crystal & space group & case & theory & remark & result \\
\hline
rutile TiO2 & P4_2/mnm & point defect Au_Ti, net spin 1 μB at charge -2 and 0 μB at charge -3, in a metastable form at charge -2 & DD-r²SCAN & depends on the cell's size; a lower state was found; such barriers missed their lab check, and real ones can be far lower & classical capture barrier from the configuration-coordinate curves (electron capture at charge -2) 0.04 eV; Marcus capture barrier (electron capture at charge -2) 0.02 eV \\
β-Ga2O3 & C2/m & S_O–H_i pair, on the O site with 3 Ga neighbours at a mean 1.91 Å, net spin 1 μB at charge +2 and 0 μB at charge +1 & DD-r²SCAN & one charge is never the lowest (negative U); the pair isn't bound at some charges; such barriers missed their lab check, and real ones can be far lower & classical capture barrier from the configuration-coordinate curves (electron capture at charge +2) 2.03 eV; Marcus capture barrier (electron capture at charge +2) 2.16 eV \\
c-BN & - & point defect B_i, net spin 0 μB at charge +1 and 1 μB at charge 0, in a metastable form at charge +1 & r2SCAN & the carrier changes its orbital on the way; one vibration describes it poorly; from an extrapolated curve; such barriers missed their lab check, and real ones can be far lower & classical capture barrier from the configuration-coordinate curves (electron capture at charge +1) 0.11 eV; classical capture barrier from the configuration-coordinate curves (hole capture at charge 0) 0.54 eV \\
theta-Al2O3 & - & point defect Si_Al, on the Al site with 4 O neighbours at a mean 1.77 Å, net spin 0 μB at charge +1 and 1 μB at charge 0 & HSE06 & one charge is never the lowest (negative U); from an extrapolated curve; such barriers missed their lab check, and real ones can be far lower & classical capture barrier from the configuration-coordinate curves (electron capture at charge +1) 0.43 eV; Marcus capture barrier (electron capture at charge +1) 0.44 eV; Marcus capture barrier (hole capture at charge 0) 1.60 eV \\
monoclinic HfO2 & P21/c & Si on Hf's site next to a vacancy of O, on the O site with 3 Hf neighbours at a mean 2.08 Å, net spin 1 μB at charge -1 and 0 μB at charge -2 & HSE06 & such barriers missed their lab check, and real ones can be far lower & classical capture barrier from the configuration-coordinate curves (electron capture at charge -1) 0.02 eV; Marcus capture barrier (electron capture at charge -1) 0.02 eV \\
zinc-blende Si0.5Ge0.5 & F-43m & Va_Si–O_i pair, an ordered alloy, net spin 1 μB at charge -1 and 0 μB at charge -2 & HSE06 & the same atoms are lower as another defect; such barriers missed their lab check, and real ones can be far lower & classical capture barrier from the configuration-coordinate curves (electron capture at charge -1) 0.01 eV; Marcus capture barrier (electron capture at charge -1) 0.01 eV; Marcus capture barrier (hole capture at charge -2) 0.86 eV \\
ordered Hf0.5Zr0.5O2 & Pc & point defect C_O, on the O site with 2 Hf + 2 Zr neighbours at a mean 2.19 Å, net spin 1 μB at charge +3 and 0 μB at charge +2 & DD-r²SCAN & it has rearranged away from the named sites; such barriers missed their lab check, and real ones can be far lower & classical capture barrier from the configuration-coordinate curves (electron capture at charge +3) 0.99 eV; Marcus capture barrier (electron capture at charge +3) 0.70 eV \\
diamond cubic Si & Fd-3m & Bi on Si's site next to C on Si's site, net spin 1 μB at charge 0 and 0 μB at charge -1 & HISS & from an extrapolated curve; such barriers missed their lab check, and real ones can be far lower & classical capture barrier from the configuration-coordinate curves (hole capture at charge -1) 2.12 eV \\
GaN & - & Fe_Ga–Va_N pair, net spin 5 μB at charge +1 and 4 μB at charge 0 & r2SCAN & the carrier changes its orbital on the way; from an extrapolated curve; such barriers missed their lab check, and real ones can be far lower & classical capture barrier from the configuration-coordinate curves (electron capture at charge +1) 0.22 eV \\
monoclinic ZrO2 & - & point defect Zn_Zr, net spin 1 μB at charge -1 and 0 μB at charge -2 & DD-r²SCAN & one charge is never the lowest (negative U); the carrier changes its orbital on the way; the host also self-traps holes; from an extrapolated curve; such barriers missed their lab check, and real ones can be far lower & classical capture barrier from the configuration-coordinate curves (hole capture at charge -2) 0.02 eV \\
bixbyite In2O3 & Ia-3 & Hg on In's site, on the In site with 6 O neighbours at a mean 2.19 Å, net spin 0 μB at charge +1 and 1 μB at charge 0 & HISS & a lower electronic state was found; the host also self-traps holes; such barriers missed their lab check, and real ones can be far lower & classical capture barrier from the configuration-coordinate curves (hole capture at charge 0) 0.02 eV; Marcus capture barrier (hole capture at charge 0) 0.00 eV \\
GaAs & - & Va_As–H_i pair, net spin 0 μB at charge 0 and 1 μB at charge -1, in a metastable form at charge 0 and -1 & DD-r²SCAN & one charge is never the lowest (negative U); such barriers missed their lab check, and real ones can be far lower & classical capture barrier from the configuration-coordinate curves (electron capture at charge 0) 0.05 eV \\
4H-SiC & P63mc & Ge on Si's site next to S on C's site, on the hexagonal site of C and the hexagonal site of Si, net spin 0 μB at charge +2 and 1 μB at charge +1 & HSE06 & the pair isn't bound at some charges; from an extrapolated curve; such barriers missed their lab check, and real ones can be far lower & classical capture barrier from the configuration-coordinate curves (electron capture at charge +2) 0.12 eV \\
InGaZnO4 & P2/m & Hf_In–Va_Ga pair, with its cations ordered, on the In site with 6 O neighbours at a mean 2.19 Å, net spin 0 μB at charge +2 and 1 μB at charge +1, in a metastable form at charge +2 and +1 & r2SCAN & the same atoms are lower as another defect; the spin is unsure; may be a broken-symmetry spin state; such barriers missed their lab check, and real ones can be far lower & classical capture barrier from the configuration-coordinate curves (electron capture at charge +2) 0.76 eV; Marcus capture barrier (electron capture at charge +2) 0.78 eV; classical capture barrier from the configuration-coordinate curves (hole capture at charge +1) 0.05 eV; Marcus capture barrier (hole capture at charge +1) 0.05 eV \\
rutile GeO2 & P4_2/mnm & point defect N_O, net spin 0 μB at charge +5 and 1 μB at charge +4, in a metastable form at charge +5 & HSE06 & it has rearranged away from the named sites; the same atoms are lower as another defect; an unsure charge correction; from an extrapolated curve; such barriers missed their lab check, and real ones can be far lower & classical capture barrier from the configuration-coordinate curves (electron capture at charge +5) 0.70 eV \\
wurtzite AlN & P63mc & Be on Al's site, net spin 1 μB at charge 0 and 0 μB at charge -1 & r2SCAN & from an extrapolated curve; such barriers missed their lab check, and real ones can be far lower & classical capture barrier from the configuration-coordinate curves (hole capture at charge -1) 0.04 eV; Marcus capture barrier (hole capture at charge -1) 0.06 eV \\